First-principles data

formula & symmetry & case & lab value & method & remark & ΔH$_{f}$ [eV per atom] \\
\hline
ordered inverse spinel TiZn$_{2}$O$_{4}$ & - & - & formation enthalpy -1649.8 kJ/mol (tetragonal, 298 K) & vdW-DF2 & doubtful: it includes the strain energy of another functional's geometry & -2.38 \\
Au$_{2}$PrSi$_{2}$ & I4/mmm & - & - & r²SCAN & doubtful: it includes the strain energy of another functional's geometry & -0.71 \\
AlAuCa & P4/nmm & - & - & WC & doubtful: it includes the strain energy of another functional's geometry & -0.69 \\
Ag$_{4}$La & Cmcm & - & - & r²SCAN & - & -0.14 \\
Ti2Pd5 & C2/c & - & - & r²SCAN & - & -0.57 \\
Bi$_{2}$SnIn$_{2}$Ca & Pmc2$_{1}$ & - & - & HSE & doubtful: it includes the strain energy of another functional's geometry & -0.21 \\
Ca$_{2}$Rb$_{3}$CsH$_{8}$ & Amm2 & - & - & MACE-MPA-0+D3(BJ) (machine-learned potential) & - & -0.46 \\
In$_{3}$Hg$_{2}$Li$_{3}$Se$_{3}$S$_{5}$ & P1 & - & - & GGA-PBEsol & - & -0.73 \\
GaAlCuTi$_{6}$ & P$\bar{6}$ & - & - & DFT-LDA & doubtful: it includes the strain energy of another functional's geometry & -0.22 \\
RhSb & Pnma & - & - & r²SCAN & - & -0.52 \\
Cd4As3P5 & P1 & - & - & r²SCAN & - & -0.16 \\
LaLi$_{2}$NaP$_{2}$ & P$\bar{3}$m1 & - & - & HSE & - & -1.06 \\
Co5Pd3 & I4/mmm & - & - & PET-OMat-S (machine-learned potential) & - & 0.08 \\
AgPSe & Pnma & - & - & GGA-PBEsol & - & -0.03 \\
monoclinic TaLaO$_{4}$ & - & - & - & mBEEF & doubtful: it includes the strain energy of another functional's geometry & -3.51 \\
TiZr$_{2}$HfTe$_{8}$ & P2/m & 2D sheet, 1 layer & - & vdW-DF-C09 & doubtful: it includes the strain energy of another functional's geometry & -0.71 \\
BiCa$_{8}$SbTe$_{4}$Br$_{2}$ & C222 & - & - & PET-MAD-S 1.6+D3(BJ) (machine-learned potential) & - & -1.80 \\
HfTiSiGeO8 & Imm2 & - & - & SevenNet-0 (machine-learned potential) & - & -2.64 \\
Sc4BiTe3 & Cmmm & - & - & GGA-PBEsol & - & -1.06 \\
SnCd$_{2}$S$_{2}$Se & P3m1 & - & - & SOGGA & doubtful: it includes the strain energy of another functional's geometry & -0.47 \\
ZrMo3C2N2 & C2/m & - & - & PET-OMat-S (machine-learned potential) & - & -0.42 \\
InAlW$_{2}$O$_{8}$ & P$\bar{3}$m1 & - & - & r²SCAN & - & -1.89 \\
SnPdAg$_{2}$ & P$\bar{6}$m2 & - & - & r²SCAN+SOC & doubtful: it includes the strain energy of another functional's geometry & 0.13 \\
Sc$_{2}$NO & C2/c & - & - & r²SCAN & - & -2.78 \\